DFT results

r²SCAN run on SnMoO4 (space group Pnma) finished: net magnetic moment = 0.00 μB/atom
r²SCAN run on V4Au2C3 (space group P-3m1) finished: shear modulus = 92 GPa, Young's modulus = 243 GPa
HSE run on Ba4Ti2O7(O2) (space group Pmma) finished: calculated band gap = 3.53 eV
vdW-DF-cx run on Sb(SeO3)F3 (space group P-3) finished: volume = 14.8 Å³/atom
GGA-PBEsol run on TiGe (space group Pnma) finished: bulk modulus = 139 GPa
RPBE run on SrCa3Zr16C12N8 (space group R-3m), (01-15) surface plane finished: adsorption energy of N by RPBE = -0.50 eV
r2SCAN+rVV10 run on HoErTaB6 (space group P-6m2) finished: bulk modulus = 217 GPa
r²SCAN run on TaRh6Tl5 (space group Cmmm) finished: bulk modulus = 132 GPa
r²SCAN run on BaMgAl4CSe6 (space group F-43m) finished: bulk modulus = 70 GPa
revTPSS run on Cu2RuBr5 (space group Cm) finished: volume = 24.4 Å³/atom
r²SCAN run on TaW2Mo2 (space group R-3m), (10-11) surface plane finished: surface energy = 3.67 J/m2
GGA-PBEsol run on Cu2SeS (space group I-42d) finished: density = 5.44 g/cm³, energy above competing phases = 27 meV/atom, states at Fermi level = 0.79 per eV per atom
GGA-PBEsol run on HfAuIn (space group F-43m) finished: volume = 21.8 Å³/atom
r²SCAN run on Ti7N8 (space group P-43m) finished: density = 4.95 g/cm³, energy above competing phases = 50 meV/atom, cohesive energy = 6.55 eV/atom, states at Fermi level = 0.25 per eV per atom
r²SCAN run on Sc7B2N5H2 (space group P3m1) finished: shear modulus = 143 GPa, Young's modulus = 341 GPa
r²SCAN run on TiGe2O6 (space group C2/c) finished: net magnetic moment = 0.00 μB/atom
r²SCAN run on NaGdI4 (space group P2/c) finished: largest atomic moment = 7.00 μB, magnetisation = 0.00 T, lead of parallel spins over the best other order = -1 meV per magnetic atom
HSE run on Ba3MgGe2O8 (space group P-3) finished: calculated band gap = 5.74 eV
r²SCAN run on Ca5LaGe3 (space group Imm2), (1 0 1) surface plane finished: surface energy = 0.57 J/m2
r²SCAN run on Pb3Y4F18 (space group I-43m) finished: net magnetic moment = 0.00 μB/atom
r²SCAN run on RuSi (space group Pnma), (101) surface finished: surface energy = 2.17 J/m2
r²SCAN run on RbHf2N3 (space group I4/mmm) finished: bulk modulus = 159 GPa
r²SCAN run on HfPt5Be (space group P4/mmm) finished: mean energy of a set of vacancies = 1.52 eV
r²SCAN run on Li8Ti18N27 (space group P-31m), (0001) surface plane finished: surface energy = 0.59 J/m2